DFT results

r2SCAN gives the point defect Co$_{\mathrm{Pd}}$ (12-fold site) in Pd$_{2}$Ni (C2/m) (1-in-24 replacement) a D(E) averaged from about 0.4 eV below to about 0.4 eV above E$_{F}$ of 0.830 states/eV per atom, a spin polarization near the Fermi level of -59.79 %, a total magnetization of the cell of 21.18 μ_B and a maximum atom-resolved spin moment of 2.335 μ_B.

PBEsol predicts that the point defect Va$_{\mathrm{Rh}}$[0] in MgRh$_{4}$NiIn$_{2}$ (P4/mmm) (32-atom supercell) has a D(E) averaged from about 0.4 eV below to about 0.4 eV above E$_{F}$ of 0.785 states/eV per atom, a spin polarization near the Fermi level of -28.84 %, a total magnetization of the cell of 6.144 μ_B and a maximum atom-resolved spin moment of 0.803 μ_B.

r2SCAN gives Ba$_{3}$In$_{2}$As$_{4}$ (C2/m) a mean atomic volume of 32 A^3/atom.

r2SCAN+SOC gives the point defect Va$_{\mathrm{Mg}}$[0] (next to 4 Mg and 12 Zn) in Mg$_{3}$RuZn$_{8}$ (P3m1) (36-atom supercell) a D(E) averaged from about 0.4 eV below to about 0.4 eV above E$_{F}$ of 0.255 states/eV per atom.

PBEsol+SOC gives the point defect Eu$_{\mathrm{Rb}}$ (next to 8 Rb and 6 Sb) in Rb$_{5}$CuSb$_{2}$ (R$\bar{3}$m) (1-in-20 replacement) (remark: doubtful) a total magnetization of the cell of 7.712 μ_B, a maximum atom-resolved spin moment of 6.711 μ_B and a largest single-atom μ$_{orb}$ (magnitude) of 0.132 μ_B.

r2SCAN gives the point defect Ca$_{\mathrm{i}}$[0] in CaThI$_{6}$ (R$\bar{3}$) (32-atom supercell) a total magnetization of the cell of 2 μ_B and a maximum atom-resolved spin moment of 0.293 μ_B.

LDA gives the point defect Pb$_{\mathrm{Tl}}$ in RbTlI$_{2}$ (R$\bar{3}$m) (1-in-7 replacement) (remark: doubtful: the moment doesn't fit the electron count, so bands are partly filled on this k-mesh) a calculated largest spacing between adjacent energy levels near the Fermi level of 2.439 eV and a calculated occupied-unoccupied gap of 0.000 eV.

PBEsol gives Sr$_{2}$PtZn (Amm2) a polycrystalline shear wave velocity of 1.728 km s⁻¹ and a θ$_{D}$ from elastic constants of 189.7 K.

HSE06 gives the (10$\bar{1}$0) Pb$_{3}$CdS$_{2}$Se$_{2}$ surface (R$\bar{3}$m) (slab thickness = 3.6 Å) a surface formation energy of 0.4 J m⁻².

r2SCAN predicts that Y$_{3}$BiTe$_{2}$ (C2/m) has a unit-cell parameter a of 7.618 Å, a b of 13.18 Å, a cell length c of 4.406 Å, a density ρ of 6.726 g/cc, a nearest-neighbor distance averaged over all atoms of 3.105 Å and a conventional unit cell angle β of 125.3 deg.

PBEsol predicts that the point defect Va$_{\mathrm{C}}$[0] in LaYFe$_{2}$CGe$_{2}$ (Cm) (28-atom supercell) has a D(E) averaged from about 0.4 eV below to about 0.4 eV above E$_{F}$ of 0.690 states/eV per atom, a spin polarization near the Fermi level of -11.46 %, a total magnetization of the cell of 1.018 μ_B and a maximum atom-resolved spin moment of 1.245 μ_B.

PET-OMAD-S (machine-learned potential) predicts that the point defect Al$_{\mathrm{Ga}}$ (site 1 of 3) in Y$_{2}$AuZn$_{3}$Ga$_{4}$ (C222) (1-in-12 replacement) has a substitution energy E$_{sub}$ of 0.1 eV.